Computed values

Ir(111)-(2×2)-O (θ = 1/4, fcc sites), intact adsorbed SiMe3(NMe2), coverage 0.98 per nm²
functional: r2SCAN on r2SCAN+rVV10 geometries
remark: at best metastable, as a reacted form is lower
Φ (with adsorbate): 4.35 eV

0.25 ML O(hcp)/Ru(0001)-(2×2), intact adsorbed 1,2,4-triazole, coverage 0.99 per nm²
functional: r2SCAN on r2SCAN+rVV10 geometries
Φ (with adsorbate): 4.72 eV

Mo(110), with half a layer of O in threefold hollows (2×1), reacted HexSH (split into C6H13S (on Mo) and H (on Mo)), coverage 0.89 per nm²
functional: r2SCAN on r2SCAN+rVV10 geometries
remark: other products may be lower
Φ (with adsorbate): 4.32 eV